Calculated properties

- inverse weberite MnFeF5·2H2O: r2SCAN+U average Bader charge of Mn 1.69 e, average Bader charge of Fe 2.14 e, average Bader charge of O -1.26 e, average Bader charge of H 0.64 e, average Bader charge of F -0.78 e
- V6CN3 in R3: DFT-r2SCAN 450 nm reflectance 56 %, 550 nm reflectance 56 %, 633 nm reflectance 60 %, 650 nm reflectance 61 %
- triclinic C6H8BaO10S2 in P-1, #2: r2SCAN+rVV10 Pugh's ductility index (B/G) 2.71, longitudinal sound velocity 4.58 km s⁻¹, transverse sound velocity 2.28 km s⁻¹, average speed of sound 2.55 km s⁻¹, characteristic Debye temperature Θ 347 K, lower limit of lattice thermal conductivity 1.1 W/m-K
- Rb2Mg2InCl7 in I4/mmm: DFT-r2SCAN bandgap (r2SCAN, SOC not included) 4.52 eV